DFT results

Calculations on Ir$_6$SnGe$_2$B$_6$ (space group Fmmm, orthorhombic) with optPBE-vdW (remark: doubtful: it includes the strain energy of another functional's geometry) yield a formation energy referenced to the I4/mmm phases of Ir$_2$GeB$_2$ and Ir$_2$SnB$_2$ of 8.161 meV atom⁻¹.